Nb2Cr3Si (P63/mmc), Ge substituting for Si, 1 in 6 by HSE06 hybrid DFT => density of states N(E) averaged over approximately EF ± 0.4 eV 0.322 states/eV per atom
Zr5Sn3C (P63/mcm, #193), neutral Sn-on-Zr antisite (SnZr) (8-fold site), 36-atom host supercell by r2SCAN+SOC (remark: doubtful: the average over energy may be far from the value at the Fermi level itself, and can even change the other way) => density of states N(E) averaged over approximately EF ± 0.4 eV 0.466 states/eV per atom
Ca2Pd2Cu4P5 (I4/mmm, #139), neutral Pd monovacancy (VPd), 26-atom host supercell by r2SCAN+SOC => density of states N(E) averaged over approximately EF ± 0.4 eV 0.279 states/eV per atom
Cu5S4 (I-42m, #121), neutral Cu monovacancy (VCu) (site 2 of 3), 36-atom host supercell by DFT (PBEsol) => density of states N(E) averaged over approximately EF ± 0.4 eV 0.672 states/eV per atom
Ta9As2Te16 (P1, #1), distant pair by r2SCAN+rVV10+SOC => density of states N(E) averaged over approximately EF ± 0.4 eV 0.402 states/eV per atom
SnGe7C2 (I-4m2, #119), neutral Ge-on-C antisite (GeC), 50-atom host supercell by GFN1-xTB (tight binding) => density of states N(E) averaged over approximately EF ± 0.4 eV 0.222 states/eV per atom
ZrNbAlC (P-6m2), neutral C vacancy, 32-atom cell by HSE06 hybrid DFT => density of states N(E) averaged over approximately EF ± 0.4 eV 0.370 states/eV per atom
MgIn2AlSn2 (Ibam, #72) by vdW-DF3-opt1 (remark: doubtful) => density of states N(E) averaged over approximately EF ± 0.4 eV 0.345 states/eV per atom
MnRuFeAl (R3m, #160) by r2SCAN meta-GGA => density of states N(E) averaged over approximately EF ± 0.4 eV 0.791 states/eV per atom, spin polarization near EF -21.64 %, maximum spin magnetic moment on a single atom 3.581 μ_B
Ba2Mg4Sn3Sb (P-4m2, #115) by r2SCAN+SOC (remark: doubtful) => density of states N(E) averaged over approximately EF ± 0.4 eV 0.210 states/eV per atom
HfZrV4 (F-43m, #216), neutral Hf-on-vanadium antisite (Hf_V), 24-atom host supercell by DFT-LDA => density of states N(E) averaged over approximately EF ± 0.4 eV 1.750 states/eV per atom
MgCuIn4 (I4/mcm), neutral Cu vacancy, 24-atom cell by r2SCAN+SOC => density of states N(E) averaged over approximately EF ± 0.4 eV 0.331 states/eV per atom